Within OFR2, BaLaCuO4 (I4mm) is found to have a calculated energy gap of 0.00 eV.
Within r2SCAN meta-GGA, MgZnTl2F6 (Fm-3m) is found to have a calculated energy gap of 4.48 eV.
Within CAM-B3LYP, Rb2PdS2 (Immm) is found to have a calculated energy gap of 5.07 eV.
Within HSE06 hybrid DFT, SnSe (P3m1) (-1.2% biaxial strain in the (0001) plane) (remark: doubtful) is found to have a calculated energy gap of 0.55 eV. Measurements on unstrained SnSe (layered orthorhombic, Pnma) find a band gap of 0.86 eV (298 K).